formula, symmetry, system, method, remark, conduction-band effective mass [m_e]
ordered Si0.25Ge0.75O2, #5, -, GGA-PBEsol, -, 0.50
Zr3Ge3N8, C2, -, GGA-PBEsol, -, 0.74
ZrSiC2, R3m, -, LDA, -, 0.47
SrHfTaNbO8, #8, -, GGA-PBEsol, -, 1.34
Ca3NP, Pm-3m, -, LDA, -, 0.26
ordered RbBSe2.25S0.75, #1, -, LDA, doubtful, 1.38
WMoS4, Cm, "sheet, 2 layers", LDA, doubtful, 0.78
ordered Y3CdAl0.5Ga0.5S7, #143, -, GGA-PBEsol, -, 0.57
HfPbSi4N8, #1, -, r²SCAN, -, 0.45
ordered In0.25Ga0.25Al0.5Sb0.5As0.5, #6, -, r²SCAN, -, 0.08
In3Ga3Se4Te2, #8, "isolated sheet, 1 monolayer", revTPSS, -, 0.19
K9Te3H2F, #164, -, GGA-PBE, -, 0.53